a-InGaZnO4 (cooling rate 3 K/ps), O atom (bonded to 3 Ga; 2.73 Å from the defect) at an O vacancy (charge +2; the missing O was bonded to 1 In, 1 Ga and 1 Zn; nearest metals Ga at 2.2 Å, In at 2.3 Å, Zn at 2.3 Å, Zn at 2.7 Å and Zn at 3.2 Å) | HSE06 on r2SCAN geometries (remark: such values missed their lab check; a learned potential made the glass) | quadrupole coupling C_Q of ¹⁷O 5.39 MHz